Computed values

When ScInS3 (No. 148) is calculated with r2SCAN+rVV10, the total magnetic moment per atom is 0.00 μB per atom.

We ran r2SCAN+rVV10 on AuAlGeS4 (No. 82) and found that its total magnetic moment per atom is 0.00 μB per atom.

When Ba2As (R-3m) is calculated with r2SCAN+rVV10, the total magnetic moment per atom is 0.30 μB per atom.

When Li2MoO4 (No. 15) is calculated with r2SCAN+rVV10, the total magnetic moment per atom is 0.00 μB per atom.

We ran r2SCAN+rVV10 on YRh3Si2 (No. 191) and found that its total magnetic moment per atom is 0.00 μB per atom.

We ran DFT (r2SCAN) on MgZn12 (No. 12) and found that its total magnetic moment per atom is 0.00 μB per atom.

When Ag6SbAsS6 (No. 146) is calculated with DFT (r2SCAN), the total magnetic moment per atom is 0.00 μB per atom.

We ran DFT (r2SCAN) on YHfSi (No. 129) (remark: the magnetic order is undecided) and found that its total magnetic moment per atom is 0.01 μB per atom.

When NaLi2(NO3)3 (No. 15) is calculated with DFT (r2SCAN), the total magnetic moment per atom is 0.00 μB per atom.

When Sr2BeMoN4 (No. 82) is calculated with DFT-PBE, the total magnetic moment per atom is 0.00 μB per atom.

We ran hybrid DFT (HSE06) on Föppl-structure Li2O2 and found that its total magnetic moment per atom is 0.00 μB per atom.

We ran DFT (r2SCAN) on KBiF4 (No. 123) and found that its total magnetic moment per atom is 0.00 μB per atom.

When NaCaNi2O4 (No. 10) is calculated with DFT (r2SCAN) (remark: the magnetic order is undecided), the total magnetic moment per atom is 0.38 μB per atom.

We ran DFT-PBEsol on ThPtP (No. 109) and found that its total magnetic moment per atom is 0.00 μB per atom.

We ran DFT (r2SCAN) on Na3BaYbN (No. 156) (remark: the magnetic order is undecided) and found that its total magnetic moment per atom is 0.03 μB per atom.

We ran DFT (r2SCAN) on YCd2 (P6/mmm) (remark: the magnetic order is undecided) and found that its total magnetic moment per atom is 0.07 μB per atom.

When Ti3Te (Pm-3n) is calculated with DFT-PBEsol, the total magnetic moment per atom is 0.00 μB per atom.

We ran r2SCAN+rVV10 on YInGe2Te6 (No. 146) and found that its total magnetic moment per atom is 0.00 μB per atom.

When CuP4S3Br (No. 2) is calculated with r2SCAN+rVV10, the total magnetic moment per atom is 0.00 μB per atom.

We ran r2SCAN+rVV10 on In3AsSe3 (Pmm2) and found that its total magnetic moment per atom is 0.00 μB per atom.

We ran DFT (LDA) on ScIn (No. 123) and found that its total magnetic moment per atom is 0.00 μB per atom.

When Sr2CdBr2Cl4 (No. 5) is calculated with r2SCAN+D3, the total magnetic moment per atom is 0.00 μB per atom.

When Ti2TaGe2 (No. 65) is calculated with DFT (r2SCAN), the total magnetic moment per atom is 0.00 μB per atom.

We ran r2SCAN+rVV10 on cryolite-type Na3ScCl6 and found that its total magnetic moment per atom is 0.00 μB per atom.